Computed values

compound, case, method, remark, result
O segregated at the Σ7 (321)[-111] symmetric tilt grain boundary in fcc Cu, "minimum-energy interstitial configuration, one solute per 0.96 nm²", r2SCAN, this method missed its lab check, E_seg vs. interstitial solute in bulk Cu (E_seg < 0: segregation favored) -0.91 eV
interfacial B in the Cu(111)/two-layer graphene coincidence supercell, "substituting on the most open Cu site, one solute atom per 0.66 nm², matched at 12:13 surface cells, rotated by 16.1°, graphene strained by -1.5% and -1.5%", r²SCAN+rVV10, "not checked against measurements; an idealized interface, with no sites tried inside the graphene", E_seg vs. interstitial solute in bulk Cu (E_seg < 0: segregation favored) -0.33 eV
"C at the Cu/TaN coincidence phase boundary, (111) plane of Cu against the N-terminated (0001) plane of WC-type TaN", "1 solute per 0.66 nm², 4:3 surface unit cell match, twist angle 30°, TaN strain -0.6% and -0.6%", PBEsol, "not checked against measurements; an idealized interface, with no sites tried inside the TaN", energy change on moving the solute from an interstitial site in bulk Cu to the most stable segregation site -0.29 eV
O segregant at the Al-terminated Cu(111)/α-Al2O3(0001) coincidence interface, "minimum-energy interstitial site, 1 solute atom/0.72 nm², supercell matching 13:4 surface cells, rotation θ = 13.9°, ε(Al2O3) = -4.2%, -4.2%", r2SCAN, "not checked against measurements; an idealized interface, with no sites tried inside the Al2O3; the cell's two interfaces act on each other across the thin layer", E_seg vs. interstitial solute in bulk Cu (E_seg < 0: segregation favored) -2.83 eV
N at the coincidence interface between Cu(111) and N-terminated TiN(111), "1 solute per 0.66 nm², 4:3 surface unit cell match, twist angle 30°, TiN strain -2.4% and -2.4%", RPBE, "not checked against measurements; an idealized interface, with no sites tried inside the TiN", energy change on moving the solute from an interstitial site in bulk Cu to the most stable segregation site -0.11 eV
N at the coincidence interface of Cu(111) with O-terminated α-quartz SiO2(0001), "most stable interstitial site, one solute atom per 0.66 nm², matched at 4:1 surface cells, rotated by 0°, SiO2 strained by 2.8% and 2.8%", r2SCAN, "not checked against measurements; an idealized interface, with no sites tried inside the SiO2", E_seg vs. interstitial solute in bulk Cu (E_seg < 0: segregation favored) -0.46 eV